Computed values

formula, space group, system, theory, remark, result
Ta, Im-3m, "oxygen interstitial defect, lowest-energy site, O coordinated by 6 Ta, relative to gas-phase O2", PBEsol on rescaled r²SCAN geometries, the same calculation in r2SCAN missed its lab check on heats of solution, solution energy (without zero-point energy) -3.80 eV; solution energy (with zero-point energy from r2SCAN) -3.77 eV
Si(110) at 1 ML H coverage (one H on every top-layer Si), -, "aniline adsorbed, 1.25 nm² of surface per supercell", transition-state theory on r²SCAN+rVV10, not checked against measurements, Arrhenius activation energy of molecular desorption (250 °C) 0.38 eV; log10 of the prefactor of molecular desorption in s⁻¹ (250 °C) 16.5; log10 of the rate constant of molecular desorption in s⁻¹ (150 °C) 12.0; log10 of the rate constant of molecular desorption in s⁻¹ (250 °C) 12.9
gas-phase reaction InBr3 + H2S → InBr2(SH) + HBr, -, -, PBE0-D3(BJ), not checked against measurements; the saddle lies below the separated products; the barrier from the reactants' complex may be much higher, "activation enthalpy at 298 K (one step, from separated reactants) 4.5 kJ/mol; activation entropy at 298 K and 1 bar (one step, from separated reactants) -143 J/(mol K)"
the gas-phase dissociative ionization e⁻ + GeH(NH2)3 → Ge(NH2)3 + H⁺ + 2 e⁻, -, -, r²SCAN-D4//ωB97X-D3(BJ), not checked against measurements, thermochemical threshold energy at 0 K 16.84 eV
the reaction cyclo[C(C(CH2)(CH3))CH(O)CHC(CH2)CHCH]* → cyclo[C(C(CH2)2)CH(O)CHC(CH2)CHCH]* + H* on Ru(0001), -, -, optB88-vdW//rev-vdW-DF2, not checked against measurements, reaction energy (each species adsorbed separately) -0.60 eV
water-induced Si–Ge bond scission in aqueous SiH2(OH)-GeH3 (a molecular model of SiGe), -, "in neat water with 3 additional explicit waters, associative route", r²SCAN-D4/SMD//B3LYP-D4, "this method missed its lab check; in ωB97M-V/SMD it lies below a neighboring minimum, so is no barrier from that side", "Gibbs energy of the first transition state relative to the separated reactants (Si-O forms and 2 H transfers, 25 °C) 65.8 kJ/mol; Gibbs energy of the second transition state relative to the separated reactants (Si-Ge breaks, 25 °C) 74.8 kJ/mol"
palladinite (PdO), -, at the r2SCAN equilibrium geometry, PBEsol, "it has a gap, or nearly one, in some functional, so may be no metal", mean Fermi velocity 2.92 ×10⁵ m/s
aluminum with 3 N(CH3)2 ligands on the Al/Ir-terminated IrAl(110) surface, -, -, optB88-vdW//rev-vdW-DF2, the same calculation in rev-vdW-DF2 missed its lab check on binding energies, harmonic free energy of adsorption at 10 Pa (200 °C) -1.62 eV; harmonic free energy of adsorption at 10 Pa (300 °C) -1.31 eV; harmonic free energy of adsorption at 10 Pa (400 °C) -1.01 eV
amorphous In-Ga-Zn oxide (In:Ga:Zn = 2:1:3), -, "In atom (bonded to 5 O; to 4 O without the defect; 2.72 Å from the defect) at interstitial H (charge -1; as a hydroxyl; nearest metals Zn at 2.4 Å, Zn at 2.6 Å, In at 2.7 Å, In at 2.7 Å and Zn at 2.8 Å)", r2SCAN, "not checked against measurements; a learned potential made the glass; it may ionize in a larger cell; metals trap two of the electrons, and in HSE06 such forms are almost never as stable as charge +1; includes a lasting rearrangement of the glass; without the cell's charged background, about 0.2 eV higher per unit of positive charge; with the core hole its sign may differ", initial-state In 1s binding-energy shift (relative to its element's mean in the defect-free film) 0.31 eV; initial-state In 1s binding-energy shift (relative to the same atom without the defect) -0.08 eV
4H-SiC, -, "sulfur atom occupying a silicon lattice site, 4H polytype, charge 0, on the Si site with 4 C at 1.88 to 1.89 Å, atom: S with 3 C at 1.80 to 1.81 Å, part of the defect", r²SCAN ΔSCF, "such values missed their lab check, which had only other elements", core-level S 2p binding-energy shift (relative to S on C's site at charge +2) -0.14 eV; initial-state part of the S 2p shift (relative to S on C's site at charge +2) -0.02 eV; final-state (screening) part of the S 2p shift (relative to S on C's site at charge +2) -0.12 eV
"a-InGaZnO4 (low density, 4.75 g/cc)", -, "O atom (bonded to 1 Ga and 2 Zn at 1.78 to 1.97 Å), defect-free, melt-quenched sample 1", HSE06 on r²SCAN geometries, such values missed their lab check; a learned potential made the glass, quadrupole coupling C_Q of ¹⁷O 5.70 MHz
W5Si3, I4/mcm, silicon monovacancy, r²SCAN + transition-state theory with r²SCAN vibrations, this method missed its lab check on diffusion in compounds, log10 of the defect's own diffusion coefficient in cm²/s at 300 °C (along c) -13.1
amorphous In-Ga-Zn oxide (In:Ga:Zn = 2:1:2), -, "O atom (bonded to 3 In and 1 Ga; 2.87 Å from the defect) at an O vacancy holding two H (charge +2; as one H on metal and a hydroxyl; the missing O was bonded to 2 In, 1 Ga and 1 Zn; nearest metals Zn at 1.9 Å, In at 2.2 Å, Ga at 2.4 Å, In at 2.6 Å and Zn at 3.2 Å)", r2SCAN, such values missed their lab check; a learned potential made the glass, quadrupole coupling C_Q of ¹⁷O -1.38 MHz; field-gradient asymmetry η 0.32
polar orthorhombic (Pca21) ZrO2 with Gd on 6.25% of the cation sites and compensating vacancies on 1.56% of the O sites, -, "(001) film at -2% biaxial strain, one quasi-random Zr30Gd2O63 cell, single domain, axis 1 the long one and 3 along the polarization as counted from fluorite", LDA, not checked against measurements; the polar phase is strongly distorted, elastic constant C44 60 GPa; elastic constant C55 71 GPa; elastic constant C66 104 GPa
Ni adatom on suspended graphene containing a divacancy (DV), -, at its final position after adsorption, r²SCAN+rVV10, this method missed its lab check, distance from the sheet's mid-plane 0.01 Å
Co/Si-terminated CoSi(100) with adsorbed Si2H6, -, -, optB88-vdW//rev-vdW-DF2, "the same calculation in rev-vdW-DF2 missed its lab check on binding energies; some starts fell apart, so it may be short-lived", harmonic free energy of adsorption at 10 Pa (200 °C) -0.79 eV; harmonic free energy of adsorption at 10 Pa (300 °C) -0.53 eV; harmonic free energy of adsorption at 10 Pa (400 °C) -0.28 eV
gas-phase dissociative electron attachment e⁻ + BH3(SMe2) → BH2(SMe2) + H⁻, -, -, r²SCAN-D4//ωB97X-D3(BJ), not checked against measurements, thermochemical threshold energy at 0 K 3.10 eV
"a single Cl adatom on bare cubic TaN(100), distorted", -, -, RPBE, "not checked against measurements; the program warned about an electronic state; a soft, vacancy-free slab, unlike the real crystal", adsorption energy from the free atom (negative if bound) -3.929 eV
α-cristobalite SiO2(101) surface with 4.9 single silanol groups per nm², -, "surface O atom (bonded to Si, and to Hf of the adsorbate; 0.3 Å below the adsorbate-free surface's top heavy atom) beside the adsorbed product of the step O-Hf(C5H5)(NMe2)2* → O-Hf(C5H5)(NMeCH2)* + HNMe2 (earlier: HfCp(NMe2)3 binds at O-H and loses NMe2 as HNMe2), 0.61 nm⁻² coverage", r²SCAN ΔSCF on r²SCAN+rVV10 geometries, "its lab check passed, but had no case like this; the product may have lower forms", "core-level O 1s binding energy (from the vacuum level of the adsorbate-free surface, calibrated to one measured line) 536.49 eV; core-level O 1s binding-energy shift (relative to the substrate's own line) -1.48 eV; initial-state part of the O 1s shift (relative to the substrate's own line) -0.83 eV; final-state (screening) part of the O 1s shift (relative to the substrate's own line) -0.65 eV"
"free-standing HfO2 slab (parent phase: monoclinic P21/c, orientation: (111), cation layers: 5)", -, clean film held at +3% biaxial lattice strain, r²SCAN+rVV10, not checked against measurements, "effective coordination number in cation layer 1 (counted from the surface, mean of both faces) 5.2; effective coordination number in cation layer 2 (counted from the surface, mean of both faces) 6.7; effective coordination number in cation layer 3 (counted from the surface, mean of both faces) 6.7"
tetragonal (P42/nmc) ZrO2 with Dy on 18.8% of the cation sites and compensating vacancies on 4.69% of the O sites, -, "stress-free, one quasi-random Zr26Dy6O61 cell", r²SCAN+rVV10, nearer to cubic than to tetragonal, density 6.576 g/cm³; effective polar phonon frequency 244 cm-1
gaseous RhOI2⁺, -, "triplet, rearranged, cation of: diiodooxorhodium", ωB97X-D3(BJ), -, lowest Hirshfeld spin population on one I atom -0.01; highest Hirshfeld spin population on one I atom 0.03
clean β-Ga2O3(010) surface, -, "surface Ga atom (bonded to 3 O, and to O of the adsorbate; 0.1 Å below the adsorbate-free surface's top heavy atom; Ga-O 1.76 to 1.87 Å, Ga-adsorbate O 1.92 Å) beside reacted acetic acid (split into C2H3O2 (on Ga) and H (on O)), 0.73 nm⁻² coverage", r²SCAN ΔSCF on r²SCAN+rVV10 geometries, "its lab check passed, but had no case like this; the surface is metastable, as it has a lower form; other products may be lower", core-level Ga 2p3/2 binding-energy shift (relative to the substrate's own line) -0.11 eV; initial-state part of the Ga 2p3/2 shift (relative to the substrate's own line) -0.21 eV; final-state (screening) part of the Ga 2p3/2 shift (relative to the substrate's own line) 0.10 eV
monoclinic HfO2(010) slab contacted on both sides by TiN(001), -, Hf atom (bonded to 7 O at 2.06 to 2.35 Å and 1 N at 2.68 Å; 2.7 Å into the monoclinic HfO2(010) from the electrode's outer plane) in a stack, PBEsol ΔSCF on r²SCAN geometries, "atoms' shifts narrowly missed their lab check; one small model of the interface; the stack has a lower, rebuilt form; a final state screened by an electron from the metal, up to 1 eV under the poorly screened one; the oxide's binding energies are probably too high", "difference of the Hf 4f binding energy from that of gaseous HfF4 (the solid's counted from the Fermi level, and the gas's from the vacuum level) -7.87 eV"